First-principles data

Formula, Symmetry, Theory, Remark, Formation energy [eV/atom]
NiCu2Sn2, "P-6m2, #187", r²SCAN-L, -, -0.05
RuPtCuAl, "F-43m, #216", N12, -, -0.39
Cu2AlTlSe4, "I-4, #82", PET-OMAD-S (machine-learned potential), -, -0.39
ordered Si0.25Ge0.75S, "Cm, #8", rVV10, -, -0.36
As4O5, "P21/m, #11", rVV10, -, -1.14
W2SnSe3S2Te, "Cm, #8", DFT (r2SCAN), doubtful: it includes the strain energy of another functional's geometry, -0.35
Hf4AsGaN2, "P-6m2, #187", DFT-LDA, doubtful: it includes the strain energy of another functional's geometry, -1.42
BaAlP2O8, P-3m1, DFT (PBEsol), -, -2.60
Ag2S3Mo3O16, "C2, #5", DFT (r2SCAN), -, -1.42
Al4BSb5, R3m, LAK, doubtful: it includes the strain energy of another functional's geometry, 0.00
aluminum monoselenide (AlSe), "Pnnm, #58", hybrid DFT (HSE06), doubtful: it includes the strain energy of another functional's geometry, -0.78
CaInICl2, "Cmc21, #36", DFT (PBEsol), -, -1.64
kyawthuite (SbBiO4), C2/c, DFT (PBEsol), -, -1.39
RbH2PO3S, Cm, DFT (r2SCAN), -, -1.66
ZnTlF6, "P-1, #2", HSE06+D3(BJ), -, -1.65
PtZn3, P63/mmc, OFR2, -, -0.36
AuSeCl, "P-1, #2", optB86b-vdW, -, -0.23
Cs2KOI, P4/mmm, DFT (r2SCAN), -, -1.43
NbSn2PtS8, "P2/m, #10", r²SCAN+D3(BJ), -, -0.67
Mg2Co3Ga, "R-3m, #166", SevenNet-l3i5 (machine-learned potential), -, -0.14
PbHgS2, "C2/m, #12", r²SCAN+rVV10+SOC, doubtful: it includes the strain energy of another functional's geometry, -0.37
Lu2S, "P4/nmm, #129", DFT-LDA, -, -1.37
magnesium orthostannate (Mg2SnO4), "Cmc21, #36", DFT (r2SCAN), -, -2.42
NbRh, "Pm-3m, #221", optPBE-vdW, -, -0.20
cesium hexafluoroniobate (CsNbF6), "R-3m, #166", DFT (r2SCAN), -, -3.40
Sr2HfS4, "I4/mmm, #139", hybrid DFT (HSE06), -, -1.99
ordered Ta0.5Nb0.5N, "P31m, #157", BEEF-vdW, -, -1.10
Ru2CuNi, "Pmm2, #25", MACE-MPA-0 (machine-learned potential), -, 0.13
ZrAu6Al, "P4/mmm, #123", DFT (r2SCAN), -, -0.24
YScSe2, "P4/mmm, #123", MS-B86bl, -, -1.65
TaRhNi2, "P4/mmm, #123", RPA@r²SCAN, -, -0.43
MoNiAl2, "Fm-3m, #225", AM05, -, -0.20